Simulation summary

According to DFT (r2SCAN), an In atom (bonded to 6 O; 3.65 Å from the defect) at an O vacancy (charge 0; the missing O was bonded to 2 Ga and 1 Zn; nearest metals Ga at 1.3 Å, Zn at 1.9 Å, Ga at 2.5 Å, Ga at 3.1 Å and Zn at 3.4 Å) in amorphous InGaZnO4 (remark: not checked against measurements; a learned potential made the glass; with the core hole its sign may differ) has a ΔEB(In 1s, initial state) with respect to the pristine-film In average of -0.27 eV and a ΔEB(In 1s, initial state) with respect to the same site in the defect-free cell of -0.09 eV.
According to DFT (r2SCAN), an In atom (bonded to 5 O; 3.12 Å from the defect) at interstitial H (charge -1; as H on metal; nearest metals Ga at 1.9 Å, In at 2.0 Å, Zn at 2.5 Å, In at 3.0 Å and In at 3.1 Å) in amorphous indium gallium zinc oxide with an atomic ratio of In:Ga:Zn = 2:1:1 (remark: not checked against measurements; a learned potential made the glass; usually not the lowest form at this charge; without the cell's charged background, about 0.2 eV higher per unit of positive charge; with the core hole its sign may differ) has a ΔEB(In 1s, initial state) with respect to the pristine-film In average of 0.20 eV and a ΔEB(In 1s, initial state) with respect to the same site in the defect-free cell of -0.07 eV.
According to DFT (r2SCAN), an In atom (bonded to 5 O; 3.61 Å from the defect) at an O vacancy holding one H (charge +1; as H on metal; the missing O was bonded to 1 In and 3 Zn; nearest metals Zn at 2.0 Å, Zn at 2.1 Å, Zn at 2.4 Å, In at 2.5 Å and In at 3.0 Å) in amorphous indium gallium zinc oxide with an atomic ratio of In:Ga:Zn = 3:1:1 (remark: not checked against measurements; a learned potential made the glass; without the cell's charged background, about 0.2 eV higher per unit of positive charge; with the core hole its sign may differ) has a ΔEB(In 1s, initial state) with respect to the pristine-film In average of 0.30 eV and a ΔEB(In 1s, initial state) with respect to the same site in the defect-free cell of 0.34 eV.